With r2SCAN, we obtain for Ni2SrBa3H8 [Amm2] a volume of 16 Å3/atom.

With HSE06+D3, we obtain for InSiS3 [P-31m] a volume of 22 Å3/atom.

Calculations on SnTiZr [P4/nmm] with PBEsol yield a volume of 20 Å3/atom.

With BEEF-vdW, we obtain for La2Fe2CoPtB4 [C222] a volume of 14 Å3/atom.